Simulation summary

| compound | space group | method | result |
|---|---|---|---|
| CoNi15 | P4/mmm, #123 | DFT (r2SCAN) | states at the Fermi level 1.09 per eV per atom |
| TiMnB3 | Cmcm | DFT (r2SCAN) | log moment slope with log volume 1.57; hydrostatic bulk modulus 238 GPa |